Calculated properties

[r2SCAN meta-GGA] HfTiCu (space group P4/mmm), (101) surface, 11.7 Å film: workfunction = 3.28 eV
[r2SCAN+rVV10] K2LaO6I (space group Fm-3m), neutral I vacancy, 40-atom cell, from the pure elements (remark: doubtful: it includes the strain energy of another functional's geometry): ΔEf = 13.97 eV
[HSE06 hybrid DFT] CoK3N6O12 (space group Fm-3), neutral N monovacancy, calculated in a cell of 44 atoms: calculated largest gap near EF = 3.245 eV, calculated E_LUMO − E_HOMO = 3.245 eV, net spin magnetisation per cell = 1 μ_B, maximum local spin moment = 0.373 μ_B
[PET-OMat-S (machine-learned potential)] MoWCoNi2Si4 (space group Cm): bulk modulus K = 175 GPa
[MGGAC] WTi2VO8 (space group Cmmm) (remark: not the ground state): DOS within ~0.4 eV of EF = 0.282 states/eV per atom, spin polarization ratio near the Fermi energy = 59.15 %, maximum local spin moment = 2.089 μ_B
[DFT (PBEsol)] FeIr2Pd (space group R-3m), (11-20) surface, 5.4 Å film: calculated bandgap = 0.00 eV
[PET-OMat-S (machine-learned potential)] La3As2S (space group Immm): lowest zone-center optical phonon frequency (negative if imaginary) = 90.08 cm-1
[DFT (PBEsol)] MnKO4, (001)-oriented slab, approx. thickness 11 Å, S instead of the outermost O: calculated bandgap = 0.72 eV
[SOGGA11] BeSiP2 (space group Pmn21): V/N = 16.5 Å³ per atom
[PET-OMAD-S (machine-learned potential)] SnHgAg2S2Se2 (space group P1): V/N = 25.5 Å³ per atom
[HISS] Nb2Sn3 (space group Cmce), (001) surface, 7.1 Å film: workfunction = 4.29 eV
[DFT (PBEsol)] Ga2Al2BaO7 (space group P63/m): static εr = 10.4